First-principles data

With GGA-PBE, we obtain for YLuSi₂O₇ (C2) a mean distance from Lu to its 6 nearest neighbours of 2.247 Å and a mean distance from Y to its 6 nearest neighbours of 2.286 Å.